Computed values

compound  symmetry  functional  remark  formation energy referenced to the C2/m phases of Ba3CoC4 and Ba3FeC4 [meV per atom]
Ba6FeCoC8  P-1  HSE  doubtful: it includes the strain energy of another functional's geometry  -22.45